{"compound": "monoclinic NbW6 intermetallic", "space_group": "C2/m", "system": "+2% biaxial strain in the (001) plane", "method": "GGA-PBE", "unit-cell edge length a [Å]": 18.78, "unit cell dimension b [Å]": 4.612, "cell parameter along the c axis [Å]": 2.724, "density [g/cm^3]": 16.92, "average nearest-neighbor distance ⟨d_NN⟩ [Å]": 2.724, "shortest Nb nearest-neighbour distance [Å]": 2.724}
{"compound": "tetragonal NbNi3 intermetallic", "space_group": "I4/mmm", "system": "at 6 GPa", "method": "GGA-PBEsol", "unit-cell edge length a [Å]": 3.561, "cell parameter along the c axis [Å]": 7.325, "density [g/cm^3]": 9.614, "average nearest-neighbor distance ⟨d_NN⟩ [Å]": 2.518, "average distance from the Nb site to its 12 nearest neighbors [Å]": 2.542, "expt.": "NbNi3 (D022, I4/mmm) at ambient pressure: a = 3.62, c = 7.41 Å"}
{"compound": "hexagonal magnesium gallium oxide (Mg4Ga2O7)", "space_group": "P63/mmc", "system": "at 16 GPa", "method": "GGA-PBEsol", "unit-cell edge length a [Å]": 3.141, "cell parameter along the c axis [Å]": 31.27, "density [g/cm^3]": 4.334, "average nearest-neighbor distance ⟨d_NN⟩ [Å]": 1.897, "shortest Ga nearest-neighbour distance [Å]": 1.813, "longest Ga bond length in the first coordination shell [Å]": 2.035}
{"compound": "rhombohedral potassium chromium oxide (KCr11O17)", "space_group": "R3m", "method": "PBE+U", "unit-cell edge length a [Å]": 5.960, "cell parameter along the c axis [Å]": 36.53}